DFT results

formula & symmetry & functional & result \\
\hline
WMoGeSi3 & P4mm & DFT-PBEsol & lattice constant a 3.227 Å; lattice constant c 7.921 Å; density 8.792 g/cm³; mean distance to the nearest neighbour 2.596 Å \\
Fe$_7$Ni & C2/m, monoclinic & DFT (LDA) & energy of formation 0.03 eV per atom \\